DFT results

- ordered CsK₀.₅Rb₀.₅Te₂Se (Cm): SCAN directionally averaged hole effective mass (harmonic mean) 1.871 m₀
- Sr2ZnO2I2 (I4/mmm), sheet, 1 layer: r2SCAN+D3(BJ) directionally averaged hole effective mass (harmonic mean) 0.493 m₀
- ordered Sr₀.₅Ca₀.₅SeS (Pnc2): vdW-DF-cx directionally averaged hole effective mass (harmonic mean) 0.474 m₀, excess enthalpy over a mechanical mixture of P4/nbm SrCaSe₄ and P4/nbm SrCaS₄ 21.36 meV/atom
- CoS₂O₆F₂ (P3̄), 2D slab, 1 layer: r2SCAN+rVV10 directionally averaged hole effective mass (harmonic mean) 5.419 m₀, highest spin moment of any atom 2.687 Bohr magnetons
- MgAg2SiTe4 (I-42m): PBEsol directionally averaged hole effective mass (harmonic mean) 0.195 m₀, Hill-averaged shear modulus G_H 14.04 GPa, polycrystalline Young's modulus (Hill) 38.26 GPa, C11 59.17 GPa, C12 41.80 GPa, C13 40.29 GPa
- CaSnN₂ (R3̄m): PBEsol directionally averaged hole effective mass (harmonic mean) 0.475 m₀, Hill-averaged shear modulus G_H 97.93 GPa, polycrystalline Young's modulus (Hill) 242.1 GPa, C11 301.3 GPa, C12 97.31 GPa
- ScSeCl (Pmmn), 2D slab, 1 layer: LDA directionally averaged hole effective mass (harmonic mean) 0.325 m₀
- MgCu2SiS2Se2 (Fmm2): BEEF-vdW directionally averaged hole effective mass (harmonic mean) 0.544 m₀
- ordered Rb₀.₅K₀.₅Cl (Fm3̄m): r2SCAN directionally averaged hole effective mass (harmonic mean) 1.448 m₀
- MgZn₂Ga₂O₆ (Cm): PBEsol directionally averaged hole effective mass (harmonic mean) 0.940 m₀
- Sn₂BO₃Br (P321): PBEsol directionally averaged hole effective mass (harmonic mean) 0.976 m₀
- Au₂HgO₄ (I4₁/a): r2SCAN directionally averaged hole effective mass (harmonic mean) 1.970 m₀